compound  method  remark  result
P21/m MoTe2(001) on Fm-3m HfO2(111)  r2SCAN+rVV10  this method failed a lab check: work of separation  work of separation 0.45 J/m²
cubic Mo3Ga(100) on a cubic MgAg(100) substrate  r2SCAN+rVV10  -  work of separation 2.72 J/m²; shortest distance across 2.54 Å; contact potential 0.49 eV
tetragonal HgCdTe2(112) [zincblende (110)] on a cubic ZrO2(110) substrate  r2SCAN+rVV10  -  work of separation 0.66 J/m²; shortest distance across 2.11 Å; interface dipole 1.49 eV
tetragonal Pt2Si(101) on a rhombohedral Sb2Te3(0001) substrate  r2SCAN+rVV10  this method failed a lab check: work of separation  work of separation 0.89 J/m²
orthorhombic PbZrO3(001) on an orthorhombic PtGeSe(010) substrate  r2SCAN+rVV10  -  work of separation 0.69 J/m²; shortest distance across 2.93 Å; interface dipole -0.01 eV
Fm-3m Ag(100) on P-6m2 NbN(10-10)  r2SCAN+rVV10  -  work of separation 1.86 J/m²; shortest distance across 2.26 Å; contact potential -1.36 eV
cubic NdCd(110) on a tetragonal MgSiAs2(100) substrate  r2SCAN+rVV10  this method failed a lab check: work of separation  work of separation 2.03 J/m²
rhombohedral LaAlO3(11-20) on a cubic BN(110) substrate  r2SCAN+rVV10  -  work of separation 1.56 J/m²; shortest distance across 1.53 Å; interface dipole -2.04 eV
cubic YPt2(111) on an orthorhombic Cu3Sn(100) substrate  r2SCAN+rVV10  -  work of separation 2.91 J/m²; shortest distance across 2.64 Å; contact potential -1.00 eV
trigonal MgBr2(0001) on an orthorhombic BaTiO3(100) substrate  r2SCAN+rVV10  -  work of separation 0.27 J/m²; shortest distance across 3.07 Å; interface dipole -0.20 eV
P63/m Ba4Ta2O9(0001) on Pmn21 Cu3PSe4(110)  r2SCAN+rVV10  -  work of separation 0.77 J/m²; shortest distance across 1.97 Å; interface dipole -2.67 eV
Fm-3m Ag(110) on Cmcm CaPtO3(110)  r2SCAN+rVV10  this method failed a lab check: work of separation  work of separation 2.01 J/m²
tetragonal Sn(101) on a cubic Rb2PtCl6(111) substrate  r2SCAN+rVV10  this method failed a lab check: work of separation  work of separation 0.33 J/m²
cubic LaSe(100) on a cubic YPt2(100) substrate  r2SCAN+rVV10  -  work of separation 1.82 J/m²; shortest distance across 2.58 Å; contact potential -2.13 eV
Fd-3m YRh2(110) on Pnma LaGaO3(001)  r2SCAN+rVV10  this method failed a lab check: work of separation  work of separation 2.88 J/m²
R-3m KPrS2(0001) on C2/c YNbO4(22-1)  r2SCAN+rVV10  -  work of separation 0.28 J/m²; shortest distance across 2.49 Å; interface dipole -0.58 eV
orthorhombic Cu2MgSiSe4(010) on a monoclinic BiS2(10-1) substrate  r2SCAN+rVV10  -  work of separation 0.60 J/m²; shortest distance across 2.24 Å; interface dipole 0.03 eV
monoclinic Ir4Si5(001) on a tetragonal Cu2CdSiTe4(001) substrate  r2SCAN+rVV10  this method failed a lab check: work of separation  work of separation 1.13 J/m²
orthorhombic NiSi(011) on a cubic NiSi2(111) substrate  r2SCAN+rVV10  -  work of separation 2.47 J/m²; shortest distance across 2.30 Å; contact potential 0.10 eV
hexagonal BeO(11-20) on a TiO2(100) (P42/mnm) substrate  r2SCAN+rVV10  -  work of separation 0.91 J/m²; shortest distance across 1.56 Å; interface dipole -0.33 eV
orthorhombic ScSi(010) on an orthorhombic Bi2S3(100) substrate  r2SCAN+rVV10  this method failed a lab check: work of separation  work of separation 1.45 J/m²
cubic Cr3Si(100) on a tetragonal ZrSiO4(110) substrate  r2SCAN+rVV10  this method failed a lab check: work of separation  work of separation 1.48 J/m²
tetragonal PrOCl(001) on a cubic VFeSb(100) substrate  r2SCAN+rVV10  -  work of separation 1.11 J/m²; shortest distance across 2.40 Å; interface dipole -0.16 eV
monoclinic ScTaO4(010) on a rhombohedral Al2O3(01-12) substrate  r2SCAN+rVV10  -  work of separation 2.47 J/m²; shortest distance across 1.87 Å; interface dipole -0.86 eV